Computed values

1. tetragonal La9AlSn2 [P4/mmm], neutral point defect V_La (site 2 of 4), 24-atom simulation cell: DFT (r2SCAN) density of states N(E) averaged over approximately EF ± 0.4 eV 1.148 states/eV per atom
2. FeNi3B2 [Fmm2]: DFT (PBEsol) density of states N(E) averaged over approximately EF ± 0.4 eV 0.801 states/eV per atom, near-EF spin polarization -23.79 %, highest spin moment of any atom 1.626 μB
3. monoclinic Sr5Ca2 [C2/m], point defect Ba_Ca, substitution level 1/8: hybrid DFT (HSE06) density of states N(E) averaged over approximately EF ± 0.4 eV 1.015 states/eV per atom
4. Sr2PdAg [P4/mmm], La substituting for Sr, 1 in 16: DFT (PBEsol) density of states N(E) averaged over approximately EF ± 0.4 eV 0.516 states/eV per atom
5. Sr4Mg3 [Cmmm]: DFT (LDA) density of states N(E) averaged over approximately EF ± 0.4 eV 1.088 states/eV per atom
6. Ti2TaNbC4 [Pmmm], neutral Nb-on-Ta antisite, 32-atom cell: hybrid DFT (HSE06) density of states N(E) averaged over approximately EF ± 0.4 eV 0.211 states/eV per atom
7. hexagonal MoReSn2S8 [P-6m2], point defect Al_Sn, dopant: Al, 25%: r2SCAN-L density of states N(E) averaged over approximately EF ± 0.4 eV 0.325 states/eV per atom
8. orthorhombic Cu3ZnAl2 [Imma], neutral point defect Zn_Cu (14-fold site), 24-atom simulation cell: hybrid DFT (HSE06) density of states N(E) averaged over approximately EF ± 0.4 eV 0.158 states/eV per atom
9. HfSbSe4 [C2/m], neutral Sb-on-Hf antisite, 36-atom cell: rVV10 density of states N(E) averaged over approximately EF ± 0.4 eV 0.460 states/eV per atom
10. tetragonal HfPd2Ag [P4/mmm], neutral point defect Ag_Hf, 32-atom simulation cell: vdW-DF3-opt2 density of states N(E) averaged over approximately EF ± 0.4 eV 0.344 states/eV per atom
11. tetragonal Sc4IrPd3 [P4/mmm], point defect Ag_Pd (14-fold site), substitution level 1/12: HSE12s density of states N(E) averaged over approximately EF ± 0.4 eV 0.496 states/eV per atom
12. cubic Pu4As3P [Pm-3m]: optPBE-vdW density of states N(E) averaged over approximately EF ± 0.4 eV 2.863 states/eV per atom, near-EF spin polarization 97.81 %, highest spin moment of any atom 4.967 μB